GeSiN2O (space group Pc), C substituting for N (site 1 of 4), 1 in 16 by r2SCAN meta-GGA -> net μ$_{spin}$ per cell 1 μB, maximum local spin moment 0.486 μB
Ba$_3$O$_9$Ti$_2$Zr (space group Amm2), neutral O vacancy (next to 2 Ti), 30-atom simulation cell, with respect to the elemental phases by MS-B86bl (remark: doubtful: it includes the strain energy of another functional's geometry) -> E$_f$ 5.70 eV
LuO$_2$Rb (space group P6$_3$/mmc), (11$\bar{2}$0) surface plane, thickness t = 8.5 Å by DFT (PBEsol) -> specific surface energy 0.97 J m-2
CrF$_6$MgRb (space group P312), Ni at the Cr position, 1 out of 6 by r²SCAN+rVV10 (remark: doubtful: the moment doesn't fit the electron count, so bands are partly filled on this k-mesh) -> calculated largest gap near E$_F$ 3.285 eV, calculated occupied-unoccupied gap 0.000 eV
VMoB2 (space group Pmc21) by SevenNet-0 (machine-learned potential) -> E$_{form}$ -0.70 eV/atom
Hg$_2$S$_5$Se$_3$Zn$_6$ (space group R3m) by PBEsol0 -> calculated largest gap near E$_F$ 1.408 eV, calculated occupied-unoccupied gap 1.408 eV
CdCN2 (space group R-3m), (11-20) surface, 5.3 Å film by r2SCAN meta-GGA -> specific surface energy 0.59 J m-2
ordered SrSi$_{0.25}$Ge$_{0.75}$ (space group Pmm2), As at the Ge position (site 3 of 3), 1 out of 12 by DFT (PBEsol) -> mean density of states in a window of roughly ±0.4 eV centred on E$_F$ 0.455 states/eV per atom
indium(III) sulfide (space group Cmc2$_1$), sheet, 1-layer slab by HSEsol -> ionization potential (IP) 7.44 eV
tetragonal CoO$_6$OsSr$_2$, neutral Co-on-Os antisite defect, 40-atom simulation cell, with respect to the elemental phases by DFT (PBEsol) (remark: doubtful) -> E$_f$ 0.41 eV
Ti4ZnN3 (space group P63/mmc), Al substituting for Zn, 25% Al by r2SCAN meta-GGA -> mean density of states in a window of roughly ±0.4 eV centred on E$_F$ 0.406 states/eV per atom
AgBr$_2$Cs (space group P4/nmm), (100) surface plane, thickness t = 10.4 Å by MS-B86bl -> ionization potential (IP) 5.29 eV
BaRu2Ge2 (space group Fddd), (100) surface, 7.9 Å film by r2SCAN meta-GGA -> electron work function 3.67 eV
Mn2Fe4CoNi2Pd3 (space group Pmm2) by HSE06 hybrid DFT -> net magnetization 2.09 μB/atom
Ga$_5$InPSb$_5$ (space group P3m1), neutral Ga vacancy (site 5 of 5), supercell of 36 atoms by DFT (PBEsol) (remark: doubtful) -> net μ$_{spin}$ per cell 0.322 μB, maximum local spin moment 0.028 μB
Ge$_4$Mo$_2$Si$_2$W (space group Fmm2), (010) surface plane, thickness t = 12.1 Å by r2SCAN meta-GGA -> electron work function 4.65 eV